First-principles data

DFT (r2SCAN) run on MoSi2C3 (P6_3mc), neutral carbon-on-silicon antisite (site 1 of 2), 48-atom host supercell finished: mean radial displacement of the defect's first coordination shell (positive outward) = -0.194 Å, maximum atomic displacement in the host lattice = 0.196 Å
DFT (r2SCAN) run on Mg2SnSiN4 (I-42m), silicon-site aluminum, site fraction 1/5 finished: lattice parameter a = 4.517 Å, unit-cell parameter c = 9.577 Å, mean distance between the dopant and its 4 nearest neighbours = 1.887 Å, change in average atomic volume = 1.235 %
SevenNet-0 (machine-learned potential) run on (100) ReCr2O6 surface (P4_2/mnm), d_slab = 4.5 Å finished: surface formation energy = 1.10 J/m2
hybrid DFT (HSE06) run on LaRhGa (P-62m) finished: computed bandgap = 0.00 eV
hybrid DFT (HSE06) run on InGa6P2As5 (Cm), neutral vacant gallium site (site 6 of 6), 42-atom host supercell finished: computed largest spacing between adjacent energy levels near the Fermi level = 1.256 eV, computed ε(lowest unoccupied) − ε(highest occupied) = 0.000 eV
hybrid DFT (HSE06) run on Cr2Pd9Sb (P4/mmm), neutral Sb-on-Pd antisite (site 1 of 4), 24-atom cell (remark: doubtful) finished: total spin magnetic moment of the cell = 15.14 μ_B
DFT-PBEsol run on PuZnGa (Imma) finished: theoretical density = 11.66 g cm⁻³, mean nearest-neighbour distance = 2.775 Å, lattice parameter a = 5.167 Å, b lattice parameter = 5.522 Å, unit-cell parameter c = 7.571 Å, mean interatomic distance between zinc and its 6 nearest neighbouring atoms = 2.645 Å
DFT (r2SCAN) run on Ba2UCu2S5 (C2/m) finished: computed ε(lowest unoccupied) − ε(highest occupied) = 0.000 eV
rev-vdW-DF2+SOC run on Ti2MnFe (Fm-3m) finished: near-Fermi-level density of states (DOS, window half-width ≈ 0.2 eV) = 0.758 states/eV per atom, highest spin moment of any atom = 0.433 μ_B, largest single-atom μ_orb (magnitude) = 0.016 μ_B
HISS+SOC run on SrTi4O8 (R-3m), strontium-site lanthanum, site fraction 1/4 finished: near-Fermi-level density of states (DOS, window half-width ≈ 0.4 eV) = 0.123 states/eV per atom
DFT-PBEsol run on Sc5HfZn6 (Cmmm) finished: elastic Debye temperature θD = 357.8 K
DFT-PBEsol run on Rh4CoAl5 (P4/mmm), (110) surface, 8.3 Å film finished: near-Fermi-level density of states (DOS, window half-width ≈ 0.2 eV) = 0.455 states/eV per atom, spin polarization near the Fermi level = -8.11 %, highest spin moment of any atom = 0.218 μ_B